Relaxed structures from a DFT study of a P vacancy near the interface of HfO2 on In-terminated InP(001)

They can include metastable forms and reference structures, such as a clean host or a free molecule. Learned potentials proposed many of the starting structures, and made any amorphous part.

A periodic cell (H2Hf40In48O91P39, charge -1), relaxed in r2SCAN:
220
Lattice="11.8136 0 0 0 11.8136 0 -0.8021 0.7051 27.9106" pbc="T T T"
In 9.182 5.525 0.145
O 1.302 1.681 0.213
In 11.684 8.809 0.263
H 9.736 10.578 0.629
In 8.825 0.266 0.655
In 11.703 3.267 0.767
In 2.723 0.144 1.112
In 4.825 9.143 1.184
P 7.221 4.462 1.416
P 10.008 7.502 1.616
P 1.503 5.032 1.66
P 4.312 1.925 1.83
P 6.906 10.583 1.774
P 0.936 10.492 1.949
P 10.089 1.898 2.133
In 5.692 6.416 2.521
In 8.476 9.1 3.138
In 2.809 3.47 3.248
In 11.632 6.264 3.19
In 2.777 9.197 3.211
In 5.68 0.307 3.369
In 8.468 3.363 3.356
In 11.504 0.303 3.459
P 4.363 4.963 4.555
P 7.041 7.572 4.592
P 1.307 1.861 4.685
P 10.091 4.815 4.703
P 1.284 7.717 4.696
P 9.984 10.535 4.711
P 7.109 1.808 4.83
P 4.133 10.698 4.835
In 11.54 3.26 6.147
In 5.596 3.38 6.15
In 2.762 6.198 6.119
In 5.657 9.096 6.131
In 8.588 0.244 6.215
In 8.562 6.261 6.164
In 11.562 9.152 6.169
In 2.678 0.376 6.264
P 1.217 4.753 7.601
P 10.099 1.726 7.654
P 4.17 1.874 7.679
P 7.118 4.748 7.685
P 4.159 7.672 7.679
P 10.08 7.681 7.653
P 7.116 10.56 7.661
P 1.181 10.652 7.68
In 5.63 0.281 9.041
In 8.58 3.194 9.096
In 2.633 3.292 9.129
In 11.54 6.187 9.11
In 2.637 9.128 9.136
In 11.514 0.247 9.211
In 5.604 6.184 9.175
In 8.603 9.104 9.161
P 4.155 10.641 10.533
P 7.114 1.677 10.572
P 1.183 1.802 10.622
P 10.065 4.67 10.556
P 7.127 7.622 10.644
P 1.15 7.657 10.648
P 4.051 4.751 10.671
P 10.099 10.495 10.706
In 5.543 3.137 11.947
In 5.603 9.15 12.005
In 2.683 12.102 12.003
In -0.253 3.313 12.114
In 8.585 6.064 12.087
In 8.545 11.956 12.069
In 2.526 6.194 12.216
In -0.33 8.963 12.31
P 10.02 1.727 13.431
P 7.002 4.557 13.429
P 4.123 7.76 13.526
P 1.32 10.598 13.505
P 4.174 1.685 13.579
P 7.04 10.53 13.59
P 9.991 7.359 13.737
P 0.959 4.825 13.771
In 2.822 3.454 14.728
In 11.352 11.892 14.717
In 8.296 2.906 14.832
In 5.604 6.149 14.782
In 8.391 8.894 14.999
In 2.953 9.404 15.075
In 5.74 12.122 15.095
O 10.176 10.203 15.176
O 3.982 5.082 15.597
In 10.99 5.994 15.785
O 7.222 1.493 15.929
O 9.478 4.306 15.888
O 7.084 7.167 15.881
O 4.454 10.623 16.032
H 2.1 8.892 16.476
O -0.423 7.92 16.733
O 2.498 3.064 16.779
O -0.199 11.812 16.778
O 0.93 5.623 17.136
Hf 10.7 9.848 17.055
O 8.608 9.032 17.156
Hf 3.113 5.086 17.432
O 5.041 1.139 17.587
O 6.973 3.599 17.696
Hf 8.902 4.065 17.787
O 2.974 7.091 17.844
O 6.801 11.221 17.777
O 9.093 2.023 17.921
O 10.229 5.736 17.92
Hf 7.173 7.373 17.871
O -0.043 2.787 17.973
Hf 4.819 10.839 17.973
Hf 7.086 1.499 18.15
Hf 3.367 1.992 18.231
Hf 0.954 7.519 18.229
O 4.373 3.825 18.345
O 5.81 8.781 18.262
O 0.582 9.519 18.331
O 9.744 11.1 18.339
Hf 10.911 1.056 18.407
O 5.45 6.28 18.354
O 2.91 11.758 18.424
Hf 0.049 4.525 18.806
O 7.819 5.571 18.951
Hf 8.084 10.152 19.03
O 2.026 4.811 19.209
Hf 4.229 7.626 19.42
O 8.486 7.946 19.393
Hf 5.955 4.532 19.458
O 3.955 9.732 19.525
O 9.905 4.115 19.599
O 0.434 11.865 19.634
Hf 1.846 10.403 19.682
O 6.272 2.549 19.841
O -0.234 6.812 19.871
O 2.118 8.14 19.948
O 7.698 12.231 19.893
Hf 9.491 6.292 20.023
O 3.07 2.431 20.153
O 10.367 1.442 20.52
O 4.142 5.571 20.499
O 6.771 9.765 20.616
O 9.459 10.076 20.62
O 4.969 12.056 20.643
O 0.285 4.019 20.787
Hf 2.297 4.238 21.165
O 0.507 9.842 21.329
Hf 10.916 11.413 21.266
Hf 6.727 1.345 21.405
O 4.826 7.945 21.375
Hf 4.947 10.165 21.43
Hf 10.209 3.243 21.469
O 6.461 4.939 21.493
O 2.807 11.027 21.506
O 9.269 5.165 21.728
Hf 0.971 7.746 21.71
Hf 3.339 1.197 21.769
O 8.209 2.678 22.04
Hf 8.161 9.827 22.134
O 1.922 2.602 22.297
O 1.799 5.927 22.339
Hf 4.983 6.079 22.35
O 4.968 2.028 22.529
O 8.134 7.898 22.503
O 6.677 11.35 22.597
O 0.399 12.193 22.627
O -0.518 7.655 22.906
O 9.626 11.147 22.851
O 3.866 4.47 23.046
O 2.259 8.702 22.974
O -0.636 3.309 23.236
Hf 7.819 4.542 23.173
Hf 1.595 10.622 23.281
O 4.614 10.058 23.4
O 2.713 0.688 23.782
Hf 0.732 1.982 23.927
O 6.477 5.975 23.875
O 3.997 6.727 24.159
O 6.517 3.197 24.318
O 9.061 5.867 24.308
O 7.97 9.749 24.27
O -0.107 9.94 24.292
Hf 4.562 2.892 24.423
Hf 2.208 5.574 24.372
Hf 7.982 7.651 24.497
O 8.93 3.359 24.585
Hf 6.186 10.824 24.635
O 2.208 3.462 24.66
O 10.829 0.822 24.768
O 0.157 5.812 24.755
Hf 3.702 8.759 24.847
Hf 9.824 10.718 24.825
O 5.23 0.847 24.947
Hf -0.166 7.963 24.868
O 5.924 8.332 24.857
Hf 10.424 4.575 25.145
O 2.388 10.297 25.135
O 1.903 7.52 25.223
O 7.943 11.934 25.288
O 9.753 8.482 25.384
Hf 7.77 2.055 25.582
O -0.072 3.114 25.792
Hf 5.43 6.471 25.775
O 4.915 4.52 25.931
Hf 3.42 11.936 25.87
O 1.415 1.098 26.001
O 4.757 10.336 25.997
O 3.718 2.263 26.418
O 7.32 6.751 26.381
O 2.174 5.113 26.61
Hf -0.65 1.133 26.665
Hf 1.861 3.15 26.652
O 4 7.588 26.759
O 10.575 11.006 26.755
O 9.359 1.94 26.938
O 9.91 5.04 27.103
O 0.232 8.212 27.062
O 6.729 2.188 27.293
In 1.944 7.038 27.393
In 5.142 3.425 27.815
O 3.149 11.454 27.839

A periodic cell (H2Hf40In48O91P39, charge -1), relaxed in r2SCAN:
220
Lattice="11.8136 0 0 0 11.8136 0 -0.8021 0.7051 27.9106" pbc="T T T"
O 1.305 1.317 0.24
In 9.042 5.694 0.224
In 0.442 8.635 0.157
In 4.844 9.185 0.339
In 11.271 2.867 0.351
O 1.352 3.89 0.506
H 10.018 10.682 0.627
In 8.829 0.177 0.772
In 2.742 0.132 1.284
P 10.246 7.545 1.516
P 7.029 4.681 1.575
P 1.849 4.962 1.636
P 6.972 10.448 1.632
P 4.412 1.872 1.898
P 1.324 10.126 2.132
P 10.094 1.807 2.258
In 8.601 8.995 2.999
In -0.089 6.093 3.068
In 5.409 6.367 3.219
In 3.258 8.556 3.195
In 5.796 0.143 3.291
In 2.913 3.345 3.352
In 8.423 3.375 3.351
In 11.66 11.873 3.382
P 7.234 7.543 4.647
P 1.371 1.69 4.669
P 10.17 4.705 4.67
P 1.361 7.479 4.684
P 10.059 10.394 4.668
P 4.264 10.463 4.71
P 7.188 1.663 4.798
P 4.369 4.674 4.888
In 11.596 3.114 6.108
In -0.176 8.967 6.096
In 8.687 6.12 6.182
In 5.776 9.017 6.163
In 8.691 11.936 6.176
In 2.769 11.954 6.156
In 5.727 3.094 6.301
In 2.738 6.053 6.259
P 10.165 1.608 7.649
P 1.242 10.492 7.627
P 4.19 1.627 7.701
P 1.218 4.572 7.669
P 7.214 4.622 7.708
P 4.236 7.576 7.683
P 10.159 7.572 7.672
P 7.223 10.476 7.686
In 2.694 3.123 9.132
In 8.672 3.082 9.117
In -0.225 6.073 9.141
In 2.703 9.022 9.127
In 5.702 11.949 9.084
In 5.673 6.074 9.164
In 8.682 8.998 9.172
In -0.213 11.931 9.167
P 7.167 1.589 10.581
P 1.225 1.674 10.634
P 4.103 4.643 10.644
P 10.113 4.579 10.592
P 7.177 7.53 10.646
P 4.198 10.527 10.562
P 1.212 7.564 10.652
P 10.169 10.411 10.706
In 5.598 3.063 11.943
In 5.652 9.049 12.015
In 2.739 12.01 12.018
In -0.177 3.232 12.111
In 8.625 5.982 12.097
In 8.614 11.884 12.059
In 2.591 6.098 12.203
In -0.262 8.887 12.298
P 10.055 1.684 13.423
P 7.035 4.494 13.44
P 4.166 7.684 13.549
P 1.357 10.525 13.526
P 4.212 1.632 13.58
P 7.084 10.473 13.573
P 10.016 7.322 13.731
P 1.007 4.767 13.761
In 2.871 3.415 14.724
In -0.419 11.861 14.693
In 8.351 2.866 14.843
In 5.662 6.092 14.803
In 8.426 8.864 15
In 3.008 9.357 15.076
In 5.81 12.091 15.057
O 10.171 10.212 15.175
O 4.016 5.052 15.608
In 10.966 6.006 15.781
O 9.479 4.304 15.899
O 7.127 7.136 15.91
O 7.225 1.5 15.952
O 4.482 10.628 16.018
H 2.144 8.883 16.5
O -0.439 7.97 16.707
O 2.489 3.075 16.782
O -0.242 11.864 16.766
O 0.917 5.674 17.108
Hf 10.672 9.895 17.061
O 8.602 9.074 17.169
Hf 3.086 5.097 17.408
O 5.044 1.182 17.625
O 6.955 3.648 17.724
Hf 8.883 4.112 17.799
O 3.005 7.097 17.831
O 6.803 11.267 17.793
O 9.07 2.072 17.936
O 10.194 5.789 17.903
Hf 7.187 7.407 17.89
Hf 4.823 10.888 17.949
O -0.089 2.871 17.957
Hf 0.979 7.592 18.137
Hf 7.073 1.546 18.176
Hf 3.365 2.038 18.244
O 5.81 8.825 18.253
O 0.572 9.59 18.296
Hf 10.896 1.125 18.381
O 4.363 3.882 18.354
O 5.476 6.341 18.413
O 9.737 11.149 18.375
O 2.899 11.811 18.377
Hf 0.024 4.605 18.803
O 7.817 5.617 18.992
Hf 8.07 10.195 19.046
O 2.004 4.831 19.188
Hf 4.242 7.703 19.399
O 8.485 7.996 19.413
Hf 5.933 4.584 19.492
O 3.963 9.81 19.515
O 9.892 4.184 19.612
Hf 1.827 10.501 19.634
O 0.421 11.96 19.612
O -0.197 6.857 19.783
O 6.26 2.605 19.874
O 2.128 8.224 19.873
O 7.677 12.283 19.929
Hf 9.492 6.35 20.037
O 3.035 2.487 20.155
O 10.341 1.521 20.516
O 4.108 5.588 20.531
O 6.732 9.831 20.625
O 9.424 10.111 20.643
O 4.957 12.14 20.684
O 0.249 4.107 20.801
Hf 2.253 4.32 21.157
Hf 10.87 11.48 21.23
O 0.493 9.92 21.257
Hf 6.707 1.414 21.439
O 4.758 8.011 21.379
Hf 4.909 10.245 21.441
Hf 10.177 3.312 21.489
O 6.407 5.007 21.538
O 2.783 11.113 21.465
Hf 0.994 7.795 21.555
O 9.228 5.229 21.737
Hf 3.349 1.295 21.779
O 8.183 2.757 22.066
Hf 8.116 9.91 22.15
O 1.921 2.709 22.316
O 1.811 6.036 22.285
Hf 4.899 6.153 22.372
O 8.056 7.988 22.519
O 4.964 2.14 22.553
O 11.16 7.677 22.592
O 6.61 11.388 22.641
O 0.35 12.281 22.579
O 9.565 11.262 22.83
O 2.123 8.745 22.967
O 3.83 4.555 23.195
Hf 7.762 4.613 23.183
Hf 1.559 10.718 23.203
O 11.106 3.393 23.293
O 4.491 10.18 23.41
O 2.66 0.772 23.712
Hf 0.696 2.058 23.888
O 6.401 6.079 23.887
O -0.186 10.018 24.115
O 3.903 6.87 24.156
O 8.968 5.955 24.29
O 7.973 9.842 24.307
O 6.528 3.251 24.371
Hf 2.124 5.684 24.445
Hf 4.587 3.036 24.487
Hf 7.92 7.749 24.504
Hf -0.262 8.003 24.47
O 8.897 3.436 24.627
O 1.882 3.656 24.711
O 0.057 5.916 24.65
Hf 6.134 10.869 24.67
O 10.744 0.896 24.763
O 5.885 8.518 24.812
Hf 3.587 8.872 24.824
Hf 9.817 10.808 24.8
O 5.16 0.936 24.978
O 2.286 10.435 25.096
Hf 10.328 4.699 25.158
O 1.697 7.718 25.262
O 9.8 8.472 25.272
O 7.872 12.001 25.355
Hf 7.778 2.128 25.676
Hf 5.377 6.578 25.745
O 1.304 1.317 25.804
Hf 3.305 12.148 25.778
O 4.993 4.626 25.998
O 4.64 10.442 26.045
O -0.299 3.326 26.138
O 3.575 2.487 26.355
O 7.231 6.932 26.405
O 2.258 5.36 26.524
Hf -0.593 1.027 26.67
O 3.992 7.76 26.662
O 10.751 10.901 26.698
Hf 1.669 3.401 26.759
O 9.409 1.949 27.017
O 9.646 5.137 27.093
O 6.757 2.324 27.37
In 1.922 7.364 27.459
O 3.038 11.759 27.696
In 5.112 3.517 27.876

A periodic cell (H2Hf40In48O91P39, charge -2, net moment 1 μB), relaxed in r2SCAN:
220
Lattice="11.8136 0 0 0 11.8136 0 -0.8021 0.7051 27.9106" pbc="T T T"
O 1.291 1.578 0.226
In 9.159 5.677 0.22
In 0.093 8.732 0.222
In 5.002 9.218 0.156
In 8.563 0.09 0.636
In 11.401 3.002 0.725
P 2.626 8.514 0.932
In 2.549 11.733 1.375
P 7.096 4.665 1.559
P 1.269 4.693 1.679
P 10.145 7.559 1.665
P 4.259 1.857 1.769
P 6.787 10.326 1.752
P 9.949 1.551 2.179
In 0.015 11.723 3.031
In 8.506 8.962 3.135
In 2.715 3.256 3.245
In 11.603 6.071 3.22
In 5.493 6.246 3.195
In 5.542 0.15 3.253
In 8.393 3.217 3.297
In 3.318 8.208 3.327
P 1.241 1.615 4.632
P 10.121 10.419 4.567
P 10.051 4.601 4.699
P 1.273 7.484 4.742
P 7.17 7.479 4.731
P 4.081 10.375 4.659
P 7.067 1.579 4.754
P 4.237 4.599 4.777
In 11.536 3.039 6.101
In 11.546 8.985 6.129
In 2.644 11.917 6.13
In 8.675 11.902 6.087
In 5.608 3.052 6.226
In 2.692 5.998 6.246
In 8.615 6.036 6.227
In 5.671 9.009 6.151
P 10.082 1.571 7.648
P 7.184 10.457 7.632
P 4.114 1.575 7.668
P 1.162 4.527 7.653
P 7.095 4.554 7.699
P 4.17 7.54 7.684
P 10.102 7.524 7.674
P 1.168 10.473 7.665
In 5.666 11.93 9.047
In 2.649 3.089 9.119
In 8.595 3.052 9.11
In -0.257 6.042 9.138
In 2.651 8.997 9.135
In 8.618 8.974 9.149
In 5.612 6.047 9.17
In 11.527 11.922 9.184
P 4.168 10.512 10.548
P 7.107 1.561 10.586
P 1.179 1.659 10.637
P 10.062 4.552 10.58
P 7.131 7.507 10.642
P 4.048 4.613 10.65
P 1.168 7.538 10.66
P 10.105 10.382 10.703
In 5.558 3.049 11.959
In 5.622 9.043 12.017
In 2.716 12.004 12.013
In -0.218 3.222 12.116
In 8.603 5.978 12.099
In 8.57 11.868 12.066
In 2.558 6.086 12.217
In -0.299 8.88 12.3
P 10.026 1.665 13.426
P 7.008 4.492 13.44
P 1.341 10.514 13.514
P 4.176 1.624 13.602
P 4.138 7.681 13.553
P 7.051 10.463 13.588
P 10.003 7.312 13.739
P 0.978 4.751 13.775
In -0.421 11.858 14.7
In 8.345 2.883 14.849
In 2.853 3.422 14.761
In 5.651 6.103 14.812
In 8.425 8.868 15.005
In 2.996 9.364 15.093
In 5.791 12.092 15.086
O 10.191 10.195 15.178
O 4.004 5.065 15.616
In 11.005 6.017 15.799
O 7.228 1.5 15.94
O 9.497 4.311 15.889
O 7.115 7.154 15.903
O 4.473 10.63 16.042
H 2.134 8.92 16.513
O -0.405 7.965 16.736
O 2.504 3.097 16.817
O -0.201 11.85 16.768
O 0.95 5.673 17.132
Hf 10.703 9.888 17.067
O 8.613 9.064 17.161
Hf 3.123 5.133 17.445
O 5.051 1.19 17.616
O 6.981 3.662 17.696
Hf 8.908 4.12 17.793
O 6.808 11.275 17.782
O 9.096 2.081 17.924
O 10.237 5.785 17.901
O 3.003 7.137 17.857
Hf 7.194 7.427 17.888
O -0.048 2.848 17.983
Hf 4.828 10.894 17.977
Hf 7.087 1.56 18.163
Hf 0.98 7.58 18.224
Hf 3.382 2.044 18.267
O 5.829 8.84 18.278
O 0.587 9.575 18.341
O 9.732 11.161 18.321
Hf 10.912 1.109 18.397
O 4.382 3.891 18.376
O 5.468 6.347 18.375
O 2.915 11.814 18.421
Hf 0.059 4.589 18.814
O 7.834 5.635 18.967
Hf 8.082 10.214 19.039
O 2.033 4.891 19.221
Hf 4.245 7.695 19.442
O 8.502 8.014 19.412
Hf 5.962 4.617 19.489
O 3.971 9.806 19.538
O 9.914 4.192 19.608
O 0.435 11.926 19.622
Hf 1.856 10.471 19.692
O 6.281 2.638 19.849
O -0.216 6.867 19.849
O 7.69 0.502 19.901
O 2.134 8.211 19.949
Hf 9.513 6.361 20.035
O 3.054 2.507 20.17
O 10.377 1.517 20.517
O 4.16 5.662 20.524
O 6.765 9.856 20.623
O 9.459 10.181 20.619
O 4.968 12.157 20.66
O 0.294 4.105 20.797
Hf 2.296 4.344 21.19
O 0.526 9.921 21.336
Hf 10.94 11.497 21.273
Hf 6.731 1.459 21.424
O 4.814 8.046 21.406
Hf 10.21 3.315 21.485
O 6.472 5.048 21.519
Hf 4.942 10.268 21.451
O 2.815 11.115 21.505
O 9.288 5.261 21.742
Hf 0.993 7.816 21.718
Hf 3.365 1.299 21.793
O 8.216 2.782 22.052
Hf 8.163 9.945 22.138
O 1.96 2.723 22.328
O 1.842 6.023 22.364
Hf 4.99 6.185 22.39
O 4.994 2.157 22.536
O 8.141 8.024 22.501
O 6.663 11.457 22.588
O 0.412 12.292 22.624
O -0.536 7.706 22.846
O 9.661 11.214 22.862
O 2.245 8.777 23.021
O 3.911 4.579 23.1
O -0.632 3.374 23.225
Hf 7.849 4.672 23.201
Hf 1.601 10.72 23.298
O 4.586 10.214 23.431
O 2.704 0.777 23.747
Hf 0.747 2.104 23.932
O 6.495 6.102 23.891
O 3.992 6.843 24.208
O 9.074 6.011 24.341
O 7.941 9.917 24.263
O -0.076 10.033 24.313
O 6.573 3.33 24.372
Hf 4.616 3.077 24.46
Hf 2.202 5.685 24.468
Hf 7.98 7.805 24.489
O 8.979 3.495 24.58
Hf 6.191 10.986 24.617
O 2.171 3.61 24.705
O 0.167 5.886 24.722
O 10.83 0.906 24.768
Hf -0.192 8.021 24.83
O 5.941 8.48 24.786
Hf 3.685 8.85 24.847
Hf 9.838 10.822 24.836
O 5.202 0.98 24.921
Hf 10.405 4.716 25.243
O 9.73 8.681 25.243
O 2.417 10.425 25.158
O 7.946 12.13 25.209
O 1.889 7.65 25.349
Hf 7.85 2.216 25.659
Hf 5.474 6.638 25.804
Hf 3.379 12.167 25.81
O 1.406 1.265 25.888
O -0.085 3.264 25.866
O 4.96 4.685 25.982
O 4.789 10.507 26.077
O 3.715 2.451 26.359
O 7.349 6.943 26.419
Hf -0.616 1.194 26.663
Hf 1.831 3.235 26.735
O 2.18 5.227 26.671
O 4.211 7.913 26.75
O 10.704 11.056 26.834
O -0.285 7.781 26.909
O 9.445 2.1 26.965
O 9.745 5.048 27.159
O 6.71 2.297 27.323
In 1.591 7.028 27.57
H 8.483 11.249 27.745
O 3.131 11.819 27.759
In 5.118 3.563 27.878

A periodic cell (H2Hf40In48O91P39, charge -3), relaxed in r2SCAN:
220
Lattice="11.8136 0 0 0 11.8136 0 -0.8021 0.7051 27.9106" pbc="T T T"
In 9.191 5.584 0.142
In 2.463 6.074 0.092
H 9.4 10.578 0.079
O 1.289 1.622 0.216
In 11.726 8.8 0.324
In 5.541 9.391 0.463
In 8.7 0.223 0.712
In 11.442 3.023 0.731
In 5.059 6.706 0.96
In 2.743 0.073 1.185
P 7.037 4.667 1.29
P 9.934 7.558 1.638
P 4.214 1.992 1.81
P 1.073 4.751 1.86
P 6.951 10.791 2.031
P 1.052 10.342 2.058
P 9.879 1.804 2.23
In 3.012 8.667 3.107
In 8.225 3.442 3.316
In 11.422 6.247 3.325
In 8.313 9.013 3.285
In 11.45 0.175 3.446
In 2.679 3.441 3.366
In 5.467 0.385 3.489
P 6.766 7.456 4.548
P 4.228 4.976 4.615
P 1.161 1.782 4.729
P 9.856 4.791 4.763
P 1.124 7.693 4.769
P 9.883 10.496 4.761
P 3.96 10.61 4.782
P 6.948 1.884 4.886
In 11.386 3.229 6.141
In 2.591 6.137 6.148
In 5.556 9.083 6.09
In 8.462 0.257 6.19
In 5.373 3.402 6.216
In 8.329 6.302 6.171
In 11.428 9.091 6.231
In 2.565 0.286 6.26
P 1.056 4.7 7.647
P 9.968 1.707 7.683
P 4.023 1.809 7.722
P 6.965 4.736 7.739
P 9.915 7.638 7.702
P 4.036 7.659 7.68
P 1.062 10.611 7.729
P 7.004 10.56 7.661
In 5.531 0.263 9.054
In 8.459 3.196 9.107
In 2.508 3.26 9.147
In 11.409 6.163 9.129
In 2.549 9.101 9.149
In 11.412 0.237 9.223
In 5.472 6.197 9.194
In 8.48 9.111 9.172
P 7.015 1.664 10.597
P 9.96 4.647 10.595
P 4.073 10.616 10.561
P 1.084 1.778 10.669
P 3.937 4.732 10.698
P 1.057 7.627 10.664
P 7.019 7.621 10.675
P 10.005 10.482 10.725
In 5.458 3.139 11.962
In 5.525 9.153 12.04
In 2.621 12.092 12.017
In -0.339 3.308 12.136
In 8.508 6.08 12.098
In 8.466 11.956 12.076
In 2.444 6.19 12.238
In 11.416 8.959 12.306
P 9.955 1.712 13.446
P 6.936 4.558 13.439
P 1.281 10.572 13.518
P 4.111 1.676 13.61
P 4.05 7.755 13.563
P 6.984 10.53 13.616
P 9.951 7.353 13.743
P 0.898 4.803 13.81
In 11.333 11.902 14.707
In 8.259 2.934 14.834
In 2.778 3.453 14.764
In 5.574 6.171 14.79
In 8.383 8.913 14.993
In 2.928 9.422 15.112
In 5.711 12.142 15.118
O 10.177 10.205 15.177
O 3.968 5.071 15.601
In 11.036 5.991 15.768
O 7.231 1.486 15.927
O 9.491 4.308 15.865
O 7.075 7.185 15.869
O 4.46 10.613 16.064
H 2.113 8.947 16.547
O -0.359 7.917 16.716
O 2.524 3.061 16.821
O -0.14 11.797 16.762
Hf 10.747 9.839 17.038
O 8.645 9.015 17.146
O 1.001 5.623 17.151
Hf 3.171 5.095 17.462
O 5.087 1.132 17.578
O 7.041 3.591 17.679
Hf 8.976 4.053 17.772
O 3.028 7.104 17.841
O 6.846 11.21 17.774
O 9.146 2.009 17.904
O 10.301 5.723 17.889
Hf 7.224 7.374 17.855
O -0.023 2.791 17.955
Hf 4.864 10.837 17.995
Hf 7.143 1.486 18.137
Hf 3.422 1.989 18.247
Hf 1.005 7.519 18.235
O 4.44 3.811 18.335
O 5.498 6.27 18.322
O 5.863 8.775 18.277
O 9.778 11.107 18.287
Hf 10.965 1.042 18.394
O 0.607 9.511 18.359
O 2.965 11.758 18.445
Hf 0.117 4.524 18.803
O 7.887 5.574 18.911
Hf 8.141 10.151 19.021
O 2.089 4.807 19.231
Hf 6.034 4.521 19.419
Hf 4.289 7.626 19.417
O 8.547 7.949 19.381
O 4.008 9.728 19.539
O 9.972 4.12 19.587
O 0.502 11.858 19.614
Hf 1.906 10.382 19.699
O 6.337 2.534 19.818
O -0.186 6.791 19.863
O 7.769 12.224 19.876
Hf 9.553 6.296 20.01
O 2.174 8.128 19.954
O 3.145 2.437 20.164
O 10.451 1.442 20.506
O 4.196 5.601 20.461
O 6.851 9.768 20.621
O 9.555 10.118 20.581
O 5.048 12.039 20.625
O 0.354 4.012 20.787
Hf 2.363 4.257 21.208
O 0.595 9.845 21.344
Hf 11.032 11.425 21.275
Hf 6.8 1.344 21.393
O 6.537 4.917 21.427
O 4.911 7.958 21.361
Hf 10.3 3.238 21.458
Hf 5.025 10.161 21.455
O 2.888 11.039 21.507
O 9.347 5.162 21.703
Hf 3.424 1.202 21.767
Hf 1.078 7.732 21.771
O 8.287 2.673 22.014
Hf 8.28 9.86 22.108
O 2.011 2.609 22.311
Hf 5.052 6.059 22.296
O 1.884 5.915 22.4
O 8.354 7.935 22.442
O 5.069 2.007 22.515
O 6.763 11.352 22.588
O 0.512 12.2 22.635
O 9.75 11.157 22.838
O 3.988 4.431 22.988
O -0.373 7.679 22.992
O 2.382 8.723 22.96
Hf 7.921 4.525 23.139
O -0.553 3.302 23.216
Hf 1.714 10.628 23.31
O 4.678 10.123 23.433
O 6.607 6.007 23.745
O 2.804 0.712 23.786
Hf 0.821 2.008 23.944
O 4.105 6.737 24.074
O 8.119 9.795 24.234
O 6.605 3.217 24.331
O 9.168 5.859 24.251
O 0.037 9.963 24.35
Hf 4.633 2.912 24.408
Hf 8.161 7.694 24.437
Hf 2.295 5.627 24.529
O 9.024 3.367 24.554
Hf 6.312 10.815 24.621
O 2.291 3.487 24.693
O 6.112 8.404 24.696
O 10.91 0.826 24.764
O 0.238 5.841 24.82
Hf 9.951 10.723 24.823
O 5.291 0.839 24.937
Hf 3.826 8.713 24.862
Hf -0.001 7.974 24.983
Hf 10.487 4.597 25.174
O 2.552 10.3 25.152
O 8.028 11.986 25.235
O 2.043 7.558 25.254
O 9.866 8.516 25.367
Hf 7.88 2.091 25.611
Hf 5.635 6.415 25.6
O 0.006 3.123 25.779
O 4.909 4.545 25.835
Hf 3.498 11.998 25.845
O 1.49 1.105 25.982
O 4.939 10.372 26.124
O 7.484 6.765 26.271
O 3.787 2.296 26.411
O 4.391 7.585 26.557
Hf -0.581 1.124 26.668
Hf 1.896 3.144 26.707
O 2.128 5.113 26.684
O 10.648 11.004 26.779
O 9.485 2.046 26.955
O 9.876 5.023 27.088
O 0.19 8.082 27.144
O 6.765 2.238 27.27
In 5.154 3.467 27.795
O 3.252 11.558 27.821
